Computed values

Compound; Space group; Case; Method; Largest persistent d-electron local moment in the paramagnet [Bohr magnetons]; Instantaneous d-shell moment (maximum over sites) [Bohr magnetons]
MnPd4Cu4; I4/mmm; (100) facet, 7.9 Å slab; PBEsol+DMFT; 3.898; 3.993
CrCo2Ga; Fm-3m; Mn dopant on a Cr site (Mn_Cr), 1 in every 8 substituted; PBEsol+DMFT; 3.355; 3.551